r2SCAN gives hexagonal NiZn<sub>2</sub>Al in P6<sub>3</sub>/mmc a volume of 14 Å³ per atom.